B2 ruthenium monosilicide, holes in the valence band by r2SCAN+SOC (remark: The undoped crystal's own electrons and holes change the coefficient by 10 μV/K or more up to 10²⁰ per cm³ at 300 K, up to 10²¹ at 600 K and up to 10²¹ at 900 K, and the second set's often at heavier doping and lower temperature too. Those values, of which some even have their sign reversed, hang on the overlap, and on giving electrons and holes the same relaxation time. HSE06 gives these bands no gap) -> Seebeck coefficient at 900 K (doping 1e+18 per cm³) -9 μV/K, Seebeck coefficient at 900 K (doping 1e+19 per cm³) -9 μV/K, Seebeck coefficient at 900 K (doping 1e+20 per cm³) -8 μV/K, Seebeck coefficient at 900 K (doping 1e+21 per cm³) 0 μV/K